1. bare monoclinic HfO2(001), surface Hf atom (bonded to 4 O, and to 2 F of the adsorbate; 0.8 Å below the adsorbate-free surface's top heavy atom) beside reacted WF6 (split into F5OW (with O from the slab, on Hf) and F (on Hf)), coverage 0.95 per nm²: r²SCAN+rVV10 (remark: the surface is metastable, as it has a lower form; other products may be lower) minimum Hf–O bond length 1.91 Å, maximum Hf–O bond length 2.15 Å, shortest Hf–F_ads bond distance 2.10 Å, longest Hf–F bond length to the adsorbate 2.31 Å
2. CCH2OH adsorbed on Co(0001): rev-vdW-DF2 d(C_ads–Co_surf), shortest 1.86 Å, d(C–C) in the adsorbate 1.50 Å, largest C-H bond length inside the adsorbate 1.11 Å, C-O bond length of the adsorbed species 1.43 Å, O-H bond length of the adsorbed species 0.98 Å
3. BH2OH adsorbed on the Ru(0001) surface: RPBE//rev-vdW-DF2 (remark: the same calculation in rev-vdW-DF2 missed its lab check) adsorption energy (negative values indicate binding) -1.35 eV, formation energy E_f with respect to gaseous BH3, H2O and H2 -2.65 eV
4. underdense amorphous InGaZnO4 of density 4.75 g/cm³, O atom (bonded to 4 In; 2.57 Å from the defect) at an O vacancy holding two H (charge +2; as one H on metal and a hydroxyl; the missing O was bonded to 2 In and 1 Ga; nearest metals Ga at 1.7 Å, In at 2.0 Å, In at 2.3 Å, In at 3.6 Å and Zn at 4.6 Å): r2SCAN meta-GGA (remark: such values missed their lab check; a learned potential made the glass) NQCC C_Q for ¹⁷O 2.57 MHz, quadrupolar asymmetry parameter ηQ 0.80
5. non-crystalline In–Ga–Zn oxide with [In]:[Ga]:[Zn] = 3:1:2, O atom (bonded to 3 In and 1 Zn at 1.95 to 2.25 Å), quenched sample no. 2, free of defects: r²SCAN with semicore states (remark: such values missed their lab check; a learned potential made the glass) NQCC C_Q for ¹⁷O -1.85 MHz
6. Hg2Rh (P4/mmm), at the r2SCAN equilibrium geometry: HSE06 hybrid DFT average carrier speed at the Fermi level 10.6 ×10⁵ m/s
7. loss of CO from MoCl(CO)2 to give MoCl(CO) in the gas phase: r²SCAN-D4//ωB97X-D3(BJ) (remark: not checked against measurements; a ground state's spin is unsure) 0 K bond dissociation energy 1.53 eV
8. Nb on W's site beside N on Se's site in free-standing monolayer 2H-WSe2: r²SCAN+rVV10 (remark: not checked against measurements) formation energy when neutral (from bcc Nb, N2 gas, bcc W and solid Se) -0.07 eV
9. Ruddlesden-Popper Sr4Ti3O10, (001) film at +1% biaxial strain, space group Fmm2, the ideal Ruddlesden-Popper cell's axes a ≤ b: r²SCAN+rVV10 (remark: not checked against measurements) cell parameter a 3.932 Å, lattice parameter b 3.932 Å, length of lattice vector c 27.897 Å, volume per f.u. 215.69 Å³, mean bridging-anion bond angle between neighbouring octahedra 177.0 degrees
10. BF2* → BF* + F* on Mo(111): harmonic transition-state theory on r²SCAN+rVV10//rev-vdW-DF2 (remark: the same calculation in rev-vdW-DF2 missed its lab check on barriers) log10 of the forward rate coefficient in s⁻¹ at 200 °C 8.5, log10 of the forward rate coefficient in s⁻¹ at 300 °C 9.3, log10 of the forward rate coefficient in s⁻¹ at 400 °C 9.9, log10(k_rev/s⁻¹) at 300 °C, per site at unit coverages 5.2
11. amorphous In-Ga-Zn oxide (In:Ga:Zn = 1:4:1), O atom (bonded to 1 In, 1 Ga and 2 Zn at 1.85 to 2.28 Å), defect-free, quenched sample 1: LAK on r²SCAN geometries (remark: such values missed their lab check; a learned potential made the glass) NQCC C_Q for ¹⁷O -3.00 MHz
12. C (Fd-3m), Pt_C, dopant-favourable growth limit, (Δμ_Pt, Δμ_C) = (0, 0.12) eV with respect to the elements: r²SCAN with HSE06 band edges (remark: not converged with the cell's size; an unsure finite-size correction; not checked against measurements) E_form at the VBM (q = +2) 9.12 eV